Calculated properties

## TiWO4 [P-421m], 2:2 superlattice
SevenNet-0 (machine-learned potential) results
remark: doubtful: it relaxed to a cell whose proportions differ from the given one's by over 8%
shear modulus (Hill average): 60.35 GPa
Young's modulus (Hill average): 163.8 GPa
Poisson's ratio (Hill average): 0.357
longitudinal speed of sound in a polycrystal: 6.197 km/s
transverse speed of sound in a polycrystal: 2.923 km/s
elastic Debye temperature: 432.8 K

## NiIr [Pmmn], 2 + 2 superlattice
PET-OMat-S (machine-learned potential) results
shear modulus (Hill average): 127.3 GPa
Young's modulus (Hill average): 328.8 GPa
Poisson's ratio (Hill average): 0.291
longitudinal speed of sound in a polycrystal: 5.152 km/s
transverse speed of sound in a polycrystal: 2.796 km/s
elastic Debye temperature: 397.2 K

## BaSrCuO2Te [P4/mmm], 2:2 superlattice
MACE-MPA-0 (machine-learned potential) results
shear modulus (Hill average): 32.46 GPa
Young's modulus (Hill average): 82.35 GPa
elastic constant C11: 121.0 GPa
elastic constant C12: 58.45 GPa
elastic constant C13: 28.35 GPa
elastic constant C33: 82.03 GPa

## YBiSc2O6 [P-6m2], 2:2 superlattice
MACE-MPA-0 (machine-learned potential) results
shear modulus (Hill average): 55.92 GPa
Young's modulus (Hill average): 147.3 GPa
Poisson's ratio (Hill average): 0.317
longitudinal speed of sound in a polycrystal: 6.107 km/s
transverse speed of sound in a polycrystal: 3.162 km/s
elastic Debye temperature: 433.5 K

## In4P2SbAs [Pmm2], 1:1 superlattice
PET-MAD-S 1.6 (machine-learned potential) results
shear modulus (Hill average): 25.70 GPa
Young's modulus (Hill average): 66.93 GPa
Poisson's ratio (Hill average): 0.302
Vickers hardness (empirical estimate): 3.881 GPa
longitudinal speed of sound in a polycrystal: 4.164 km/s
transverse speed of sound in a polycrystal: 2.217 km/s

## Mg2ZnCdHg2Te6 [Pmn21], 2:2 superlattice
PET-OMAD-S (machine-learned potential) results
shear modulus (Hill average): 12.67 GPa
Young's modulus (Hill average): 34.31 GPa
Poisson's ratio (Hill average): 0.354
longitudinal speed of sound in a polycrystal: 3.095 km/s
transverse speed of sound in a polycrystal: 1.472 km/s
elastic Debye temperature: 153.7 K

## HfZrTi2N4 [Cm], 1:1 superlattice
MACE-MPA-0 (machine-learned potential) results
shear modulus (Hill average): 128.3 GPa
Young's modulus (Hill average): 328.4 GPa
highest zone-centre vibration of the computed cell: 580.9 cm⁻¹
Poisson's ratio (Hill average): 0.280
longitudinal speed of sound in a polycrystal: 7.226 km/s
transverse speed of sound in a polycrystal: 3.996 km/s

## TaNbCN [P3m1], 2 + 2 superlattice
SevenNet-0 (machine-learned potential) results
shear modulus (Hill average): 82.38 GPa
Young's modulus (Hill average): 224.6 GPa
highest zone-centre vibration of the computed cell: 640.7 cm⁻¹

## Zr4C2SeS [P-6m2], 1:1 superlattice
MACE-MPA-0 (machine-learned potential) results
shear modulus (Hill average): 99.18 GPa
Young's modulus (Hill average): 247.1 GPa
highest zone-centre vibration of the computed cell: 463.0 cm⁻¹
Poisson's ratio (Hill average): 0.246
longitudinal speed of sound in a polycrystal: 6.746 km/s
transverse speed of sound in a polycrystal: 3.917 km/s

## Cu2ScGaO4 [P-3m1], 1:1 superlattice
MACE-MPA-0 (machine-learned potential) results
shear modulus (Hill average): 45.51 GPa
Young's modulus (Hill average): 122.3 GPa
highest zone-centre vibration of the computed cell: 680.1 cm⁻¹
Poisson's ratio (Hill average): 0.344
longitudinal speed of sound in a polycrystal: 6.120 km/s
transverse speed of sound in a polycrystal: 2.984 km/s

## ZnCdHg2S4 [Pm], 1:1 superlattice
Stillinger-Weber (force field) results
shear modulus (Hill average): 26.58 GPa
Young's modulus (Hill average): 70.41 GPa
highest zone-centre vibration of the computed cell: 423.3 cm⁻¹

## Nb6InPt [P-4m2], 2:2 superlattice
SevenNet-l3i5 (machine-learned potential) results
shear modulus (Hill average): 44.76 GPa
Young's modulus (Hill average): 123.7 GPa
Poisson's ratio (Hill average): 0.382
longitudinal speed of sound in a polycrystal: 4.872 km/s
transverse speed of sound in a polycrystal: 2.130 km/s
elastic Debye temperature: 272.0 K